First-principles data

rev-vdW-DF2 predicts that Mo4SeTe7 [P3m1] (+1% uniaxial strain along [1-100], other dimensions held) has an average nearest-neighbour interatomic distance of 2.709 angstrom, a min. Mo–1NN distance of 2.580 angstrom and a distance from molybdenum to the furthest atom in its first coordination sphere of 2.750 angstrom.

PET-OMAD-S+D3(BJ) (machine-learned potential) gives chalcopyrite copper gallium diselenide (biaxial ε∥ = +1.5%, (001) plane) (remark: without LO-TO splitting) a highest optical phonon frequency at Γ of 248 cm^-1. In the lab, unstrained CuGaSe2 (chalcopyrite, I-42d) shows a highest zone-centre phonon of 273 cm⁻¹ (single crystal, E mode, Raman).